At the BEEF-vdW level, Ni5AuInCo in No. 71 (remark: doubtful: it includes the strain energy of another functional's geometry) shows a Ni5AuIn2–Ni5AuCo2 mixing energy (I4/mmm endmembers as reference) of 49.43 meV atom⁻¹.